Task: estimate the HSE result for Ta4CoAl [P4/mcc] (remark: doubtful: it includes the strain energy of another functional's geometry).
Answer: ΔHf -0.15 eV per atom

Q: What does GGA-PBEsol give for the (11-20) surface of KICl2 [P63/mmc] (7.5 Å film)?
A: The surface energy per unit area is 0.09 J m-2.

Q: What does HSE12s give for La3FeC3 (001) [Cmcm] (5.4 Å thick film)?
A: The calculated electronic band gap is 0.00 eV.

Q: What does GGA-PBEsol give for a Cl atom occupying a Te lattice site (ClTe) in a sheet of Sc2PTe2 (doped with 4.17% chlorine) (remark: doubtful)?
A: The WF is 5.14 eV.

Q: What does BEEF-vdW give for Zr2TiGa2 (100) [P4/mbm] (7.0 Å thick film)?
A: The calculated electronic band gap is 0.00 eV.

Q: What does r²SCAN give for Ge substituting for In (site 3 of 3) in Ca2In8Ga [Cmmm] (1 in 24)?
A: The DOS near EF (about ±0.4 eV) is 0.421 states/eV per atom.

Q: What does r²SCAN give for the (110) surface of TiHfNbC3 [I4mm] (6.7 Å film)?
A: The WF is 3.71 eV.

Q: What does HSE give for a neutral vacant F site (VF) (site 2 of 3) in FrAgF5 [C2/m] (28-atom supercell) (remark: doubtful)?
A: The DOS near EF (about ±0.4 eV) is 0.136 states/eV per atom.